Computed values

LaLuSbBi (Cm) was studied in DFT-HSE06, where its density of states N(E) averaged over approximately E_F ± 0.4 eV equals 0.106 states/eV per atom.

Within DFT-PBEsol, As2Ga2In5P5 (R3m, No. 160) ((0001) in-plane biaxial strain of -1.5%) is found to have a mean atomic volume of 24.1 Å³ per atom.

Within DFT-PBEsol, CTiW (P31m, No. 157) is found to have a lowest zone-center optical phonon frequency (negative if imaginary) of 142.3 cm^-1, a 300 K lattice-scattering resistivity in the basal plane of 53.72 μΩ·cm, a c-axis ρ_e-ph at 300 K of 83.06 μΩ·cm, a λ of 0.372 and an electron mean free path at 300 K of 4.022 nm.

In2Al2P3As (R3m) (on the lattice of In2Ga2P3As) was studied in DFT-PBEsol, where its lowest zone-center optical phonon frequency (negative if imaginary) equals 38.82 cm^-1.